* V6MoIr [Amm2]: r²SCAN average volume per atom 13.5 Å³/atom
* Br8 H2 K1 Ru1 [C2/m]: r2SCAN+rVV10 average volume per atom 27.9 Å³/atom
* Eu1 H6 O16 S4 [P$\bar{1}$]: r2SCAN+rVV10 average volume per atom 11.5 Å³/atom
* potassium silver palladium fluoride K$_2$AgPdF$_6$ [Fm$\bar{3}$m]: r²SCAN average volume per atom 15.9 Å³/atom
* calcium cobalt arsenide CaCo$_4$As$_{12}$ [Im$\bar{3}$]: r²SCAN average volume per atom 16.9 Å³/atom
* Th2TiN4 [Cmce]: r²SCAN average volume per atom 13.9 Å³/atom
* intermetallic FeRh$_4$In$_3$ [P4/mmm]: r²SCAN average volume per atom 15.7 Å³/atom
* intermetallic LaNb$_6$Sn$_6$ [P6/mmm]: r²SCAN average volume per atom 21.8 Å³/atom